{"compound": "BaSrZnAl", "space_group": "#160", "method": "r2SCAN", "formation energy [eV per atom]": -0.2}
{"compound": "Mg2InY3Zn3", "space_group": "Amm2", "method": "r2SCAN", "formation energy [eV per atom]": -0.4}
{"compound": "Ta3WMo2", "space_group": "#65", "method": "HSE06", "remark": "doubtful: it includes the strain energy of another functional's geometry", "formation energy [eV per atom]": -0.1}
{"compound": "Cs2CuAuI6", "space_group": "#139", "method": "PBEsol", "formation energy [eV per atom]": -0.9}
{"compound": "Ag5Cu3", "space_group": "#160", "method": "PBEsol", "formation energy [eV per atom]": 0.1}
{"compound": "CoRuNi4Cu6", "space_group": "#8", "method": "PBEsol", "formation energy [eV per atom]": 0.1}
{"compound": "Mn2Co4PdPtNi8", "space_group": "#121", "method": "r2SCAN", "remark": "doubtful: it includes the strain energy of another functional's geometry", "formation energy [eV per atom]": -0.1}
{"compound": "BaSrCa2Sb2O", "space_group": "Imm2", "method": "PBEsol", "formation energy [eV per atom]": -1.6}
{"compound": "SrAuZnSi2", "space_group": "#119", "method": "LDA", "remark": "doubtful: it includes the strain energy of another functional's geometry", "formation energy [eV per atom]": -0.5}
{"compound": "Sr3PbTe4", "space_group": "#123", "method": "r2SCAN", "formation energy [eV per atom]": -1.7}
{"compound": "marrite (AgPbAsS3)", "method": "TM", "remark": "doubtful: it includes the strain energy of another functional's geometry", "formation energy [eV per atom]": -0.3}
{"compound": "RuIr2Co9", "space_group": "P-6m2", "method": "PBEsol", "formation energy [eV per atom]": 0.1}